Simulation summary

transition-state theory on rev-vdW-DF2//r2SCAN+rVV10 gives the reaction [C6H4FN]H* + Hf(NMe2)4 → [C6H4FN]Hf(NMe2)3* + HNMe2 (Hf(NMe2)4 = tetrakis(dimethylamido)hafnium) at a full inhibitor layer of FC6H4NH2 (bound by FC6H4NH2 + OH* → C6H5NF* + H2O; 3.3 per nm²) on amorphous HfO₂ surface with an OH density of 6.7 nm⁻² (1.19 nm² cell, gas at 10 Pa) (remark: not checked against measurements; an unconfirmed saddle; one patch of a glass that a learned potential made; other bonds change too; with estimated vibrations) a log10 of the rate constant of the reaction from the adsorbed state in s⁻¹ (250 °C) of 1.5.
transition-state theory on optB88-vdW//r2SCAN+rVV10 gives bis(1-dimethylamino-2-propoxo)copper adsorbed on a full inhibitor layer of aniline (bound by aniline → C6H6N* + ½ H2; 4.5 per nm²) on clean TiN(100) (1.78 nm² cell) (remark: not checked against measurements; its electronic state is in doubt; with estimated vibrations) a log10 of the rate constant of molecular desorption in s⁻¹ (150 °C) of 9.0, a log10 of the rate constant of molecular desorption in s⁻¹ (250 °C) of 11.0 and a log10 of the rate constant of molecular desorption in s⁻¹ (350 °C) of 12.3.
optB88-vdW//r2SCAN+rVV10 gives the reaction Ru(tmm)(CO)3 → Ru(tmm)(CO)2* + CO (Ru(tmm)(CO)3 = tricarbonyl(trimethylenemethane)ruthenium) at a full inhibitor layer of (dimethylamino)dimethyl(octyl)silane (bound by SiMe2(nOct)(NMe2) + H* → SiC10H23* + C2H7N; 2.8 per nm²) on amorphous SiO2 with 4.1 OH per nm² (1.45 nm² cell) (remark: not checked against measurements; from a constrained structure, not a true saddle; one patch of a glass that a learned potential made; the slab has a lower form) a transition-state energy (relative to the separated reactants) of 3.45 eV, an activation barrier (from the adsorbed state) of 4.50 eV and a shift of the transition-state energy by the inhibitor (inhibited less uninhibited surface, each at its best site) of 2.74 eV.
transition-state theory on rev-vdW-DF2//r2SCAN+rVV10 gives MoCl5 adsorbed on a full inhibitor layer of aniline (bound by aniline → C6H6N* + ½ H2; 3.5 per nm²), less one molecule per cell, on O-precovered W(110) (θ = 0.5 ML, threefold hollows, 2×1 structure) (1.70 nm² cell, gas at 10 Pa) (remark: not checked against measurements; with estimated vibrations) a log10 of the equilibrium fractional coverage by the intact molecule, ignoring reactions (400 °C) of -0.4.